Calculated properties

Formula & Space group & Theory & Result \\
\hline
Sc$_{2}$Ni$_{4}$Zn$_{5}$ & #69 & r2SCAN meta-GGA & resistivity times mean free path along worst axis 21.1 ×10⁻¹⁶ Ω m² \\
MoFe$_{2}$Ni & #123 & r2SCAN meta-GGA & resistivity times mean free path along worst axis 10.9 ×10⁻¹⁶ Ω m²; spin polarisation of current -45 % \\
Ba2In3Ga4Ge & P-4m2 & r2SCAN meta-GGA & resistivity times mean free path along worst axis 90.5 ×10⁻¹⁶ Ω m² \\
La5Co19 & R-3m & r2SCAN meta-GGA & resistivity times mean free path along worst axis 35.2 ×10⁻¹⁶ Ω m²; spin polarisation of current 39 % \\